DFT results

interstitial O near the interface in model 2 of a-SiO$_{2}$ on a-InGaZnO$_{4}$, 0.4 Å deep in amorphous SiO$_{2}$ measured from interface 2, site bonded to 2 O for charge +2 and to 1 Si + 2 Zn for charge -2, Fermi level at the VBM of amorphous InGaZnO$_{4}$, O$_{2}$ molecules as reservoir by r2SCAN meta-GGA (remark: one site in one model; the defect moves or rebonds away from this site; not converged with the cell's size; not checked against measurements) => E^f (q = -2) 2.79 eV
RuO2 in P42/mnm, N trapped at a vacancy of Ru, N next to 1 O, one O atom moved from its own site to a site of Ru, including the vacancy's formation, N taken from NH3 with release of H2, removed Ru referred to the pure element by PBEsol on rescaled r²SCAN geometries (remark: not checked against measurements; run without spin, though r2SCAN would give the crystal moments) => E$_{sol}$ (no ZPE) 5.18 eV, energy of dissolution (r2SCAN ZPVE included) 4.81 eV